Computed values

| Formula | Symmetry | System | Theory | Remark | Result |
|---|---|---|---|---|---|
| SrPdCoAl5 | Imm2 | - | r2SCAN+rVV10 | - | heat of formation -0.49 eV per atom |
| Cs2CdZnF6 | Fm-3m | - | HLE16 | - | orientationally averaged electronic relative permittivity ε_r,∞ 2.163; mean long-wavelength refractive index 1.470; signed birefringence (n_ε − n_ω) 0.000 |
| Ni2Cu | Immm | - | DFT-PBEsol | - | net spin moment 0.30 μB per atom |
| GeNiO3 | No. 155 | - | DFT-PBEsol | - | Hill shear modulus 100.0 GPa; VRH Young's modulus 260.1 GPa; C11 361.6 GPa; C12 161.8 GPa; C13 141.6 GPa; C33 343.6 GPa |
| AgAl2CuS3Te | No. 1 | P1 ordering, 50% unlike pairs | DFT-r2SCAN | - | atomic volume 22.1 Å^3/atom |
| Sb2AlP2As | I4/mmm | - | N12-SX | doubtful | mean density of states in a window of roughly ±0.2 eV centred on E_F 0.187 states/eV per atom |
| Pd3Se7TaTe | No. 6 | - | HSE06+D3(BJ) | - | computed band gap E_g 0.00 eV |
| FeNi3V2 | No. 123 | - | PET-OMat-S (machine-learned potential) | - | atomic volume 11.6 Å^3/atom |
| BPd6Zn2 | No. 225 | - | DFT-HSE06 | - | mean density of states in a window of roughly ±0.2 eV centred on E_F 0.193 states/eV per atom |
| Au5CoFePt | No. 25 | - | PET-OMat-S (machine-learned potential) | - | B_0 148 GPa |
| GaTaW2 | No. 40 | - | AM05 | - | computed band gap E_g 0.00 eV |
| Pd3PtTa4 | No. 42 | - | DFT-PBEsol | - | atomic volume 15.8 Å^3/atom |
| Ag5Ca4Sr | No. 123 | - | DFT-HSE06 | - | mean density of states in a window of roughly ±0.2 eV centred on E_F 0.608 states/eV per atom |
| Bi3Se4 | R-3m | -2% biaxial strain in the (0001) plane | GFN1-xTB (tight binding) | doubtful: it relaxed to a cell whose proportions differ from the given one's by over 8% | energy relative to the unstrained structure 5.348 meV atom⁻¹; direction-averaged in-plane stress σ_ip (positive for tension) -1.492 GPa |
| CoMoRuSi3 | No. 25 | - | DFT-r2SCAN | - | atomic volume 14.5 Å^3/atom |
| Co3CuNi2Ta2 | No. 65 | - | MACE-MPA-0 (machine-learned potential) | - | Hill shear modulus 111.0 GPa; VRH Young's modulus 287.2 GPa; Hill-averaged Poisson ratio 0.293; longitudinal sound speed in the polycrystalline material 5.606 km s⁻¹; polycrystalline transverse sound velocity 3.032 km s⁻¹; Debye temperature from elastic wave velocities 435.6 K |